{"compound": "Ba2Mg4Ir3", "space_group": "I4/mmm", "method": "r²SCAN+rVV10", "E_form [eV atom⁻¹]": -0.18}
{"compound": "LaRu2Ge2", "space_group": "I4/mmm", "method": "DFT-PBEsol", "density ρ [g/cm3]": 8.81, "density of states at the Fermi level [per eV per atom]": 0.42}
{"compound": "(30-31)-oriented SrNi2In3 surface", "space_group": "P6/mmm", "method": "DFT-r2SCAN", "CO adsorption energy ΔE_ads in the molecular state from r2SCAN [eV]": -1.98}
{"compound": "(110)-oriented Sr2HfSiO6 surface", "space_group": "Fm-3m", "method": "DFT-r2SCAN", "surface energy γ [J m-2]": 1.63}
{"compound": "Sc10Zr2Co4N", "space_group": "P-1", "system": "no spin", "method": "DFT-r2SCAN", "density ρ [g/cm3]": 4.56, "density of states at the Fermi level [per eV per atom]": 0.836}
{"compound": "(221)-oriented type-I clathrate Ba4Pt3Si20 surface", "method": "DFT-r2SCAN", "surface energy γ [J m-2]": 0.99}
{"compound": "Ta48MnSi15", "space_group": "P1", "method": "DFT-r2SCAN", "E_form [eV atom⁻¹]": -0.38}
{"compound": "Ge3Se5", "space_group": "P-3m1", "system": "(01-13) surface", "method": "DFT-r2SCAN", "surface energy γ [J m-2]": 0.13}